Computed values

Compound	Symmetry	Method	Mean atomic volume [Å^3/atom]
MnAs2O6	C2/c	r²SCAN+U	14